Computed values

According to HSE06, a defect pair of a W-on-Hf substitution and a Si-on-Hf substitution in baddeleyite-type HfO2 (charge +1, spin 1/2, about C1 symmetry, nucleus: Hf with 7 O at 2.04 to 2.25 Å, 3.42 Å from the atom with the most spin) has a net spin within the atom's Voronoi cell of 0.006 electrons and a d contribution to the site's PAW-sphere spin magnetisation of 0.005 electrons.
At the DD-PBE0 on HSE06 geometries level, interstitial Pt in zinc-blende GaAs (space group F-43m) (charge +1, spin 1/2, about C1 symmetry, nucleus: Ga with 4 As at 2.44 to 2.46 Å, 2.44 Å from the atom with the most spin) shows a net spin within the atom's Voronoi cell of 0.001 electrons.
At the PBEsol on HSE06 geometries level, a defect pair of a P vacancy defect and a Si-on-Ga substitution in cubic GaP (charge -1, spin 1/2, about C1 symmetry, nucleus: P with 4 Ga at 2.35 to 2.40 Å, 2.4 Å from the atom with the most spin, mean of 2 alike) (remark: a lower, rearranged state exists) shows a net spin within the atom's Voronoi cell of 0.041 electrons.
At the r2SCAN on HSE06 geometries level, a defect pair of a H interstitial defect and a Ti-on-Si substitution in 4H-SiC (4H polytype, charge 0, spin 1/2, on the quasi-cubic site of Si, about Cs symmetry, nucleus: C with 3 Si at 1.84 Å and 1 Ti at 2.09 Å, 2.09 Å from the atom with the most spin) (remark: this charge is never the stable one) shows a net spin within the atom's Voronoi cell of 0.027 electrons.